First-principles data

Task: estimate the r2SCAN+rVV10 result for a Cl atom (bonded to Ge of the surface; accepting an H bond from O) of reacted Cl2 (split into Cl (on Ge) and Cl (with no bond to the surface)) on (OH + H)/Ge(100)-(2×1) (one pair per dimer, all OH on one side of the row) (adsorbate coverage of 0.78 per nm²) (remark: other products may be lower).
Answer: Cl–Ge bond length to the surface 2.22 Å, H···acceptor distance of the hydrogen bond accepted from O 2.58 Å and height h above the top non-H atom of the adsorbate-free slab 0.2 Å